Computed values

Formula	Symmetry	Case	Functional	Electron effective mass [electron masses]
ordered CdTe0.5Se0.5	Cm	uniaxial strain ∥ [010]: -3%	PBE	0.05